{"compound": "Mo2N3W", "space_group": "P-3m1", "system": "+1.6% equibiaxial strain in (0001)", "method": "LAK", "density of states within about 0.4 eV of the Fermi energy [states/eV per atom]": 0.451}
{"compound": "hP12-B2W", "space_group": "P63/mmc", "system": "-1% equibiaxial strain in (10-10)", "method": "GGA-PBE", "density of states within about 0.4 eV of the Fermi energy [states/eV per atom]": 0.272, "strain energy Es [meV/atom]": 4.502, "average in-plane normal stress (+ tensile, − compressive) [GPa]": -7.751}
{"compound": "CoFePt2", "space_group": "Cmmm", "method": "r²SCAN", "density of states within about 0.4 eV of the Fermi energy [states/eV per atom]": 0.648, "spin polarization near EF [%]": -55.33, "largest local magnetic moment (spin contribution) [μB]": 3.304}
{"compound": "Ag5Cu2Al5", "space_group": "P3m1", "system": "+4.5% shear strain between [1-100] and [11-20]", "method": "LDA", "density of states within about 0.4 eV of the Fermi energy [states/eV per atom]": 0.329}